compound & symmetry & case & method & remark & result \\
\hline
niobium molybdenum germanide (Nb2MoGe2) & P4/mbm & - & vdW-DF2 & - & mean density of states in a window of roughly ±0.4 eV centred on EF 0.745 states/eV per atom \\
sodium scandium silver fluoride (Na2ScAgF6) & R3 & F-site O (OF) (4-fold site), 1 out of 24 & HSE06 & - & substitution energy 3.8 eV \\
Ca5Ag4Zn & P4/mmm & (101) surface, 3.6 Å film & LDA & - & mean density of states in a window of roughly ±0.2 eV centred on EF 0.676 states/eV per atom \\
Cu3AsS4 & Pmn21 & Fe substituting for Cu (site 1 of 2), 1 in 12 & r²SCAN+rVV10 & doubtful: it includes the strain energy of another functional's geometry & substitution energy 0.2 eV \\